{"formula": "TaN(001)/a-HfO2/TaN(001) MIM structure with 4.8 added oxygen atoms per nm²", "case": "Ta atom (bonded to 6 N at 1.85 to 2.66 Å; bonded to the added N; 0.3 Å outside the electrode's outer plane) at N on O's site (2.1 Å into the amorphous HfO2 from the electrode's outer plane) in a stack", "xc": "r²SCAN ΔSCF", "remark": "atoms' shifts narrowly missed their lab check; one small model of the interface; the stack has a lower, rebuilt form; includes a wider rearrangement of the stack", "Ta 4f core-level shift relative to the free TaF5 molecule (solid BE from EF, molecular BE from E_vac) [eV]": -11.46, "Ta 4f XPS chemical shift from the mean line of the electrode interior in the defect-free stack [eV]": 0.40}
{"formula": "TaN(001)/a-SiO2/TaN(001) MIM structure with 4.0 added oxygen atoms per nm²", "case": "Ta atom (bonded to 1 O at 2.04 Å and 5 N at 2.07 to 2.31 Å; bonded to the added O; 2.1 Å into the electrode from the electrode's outer plane) at interstitial O (3.3 Å into the electrode from the electrode's outer plane) in a stack", "xc": "r²SCAN ΔSCF", "remark": "atoms' shifts narrowly missed their lab check; one small model of the interface; includes a wider rearrangement of the stack", "Ta 4f core-level shift relative to the free TaF5 molecule (solid BE from EF, molecular BE from E_vac) [eV]": -11.75, "Ta 4f XPS chemical shift from the mean line of the electrode interior in the defect-free stack [eV]": 0.06}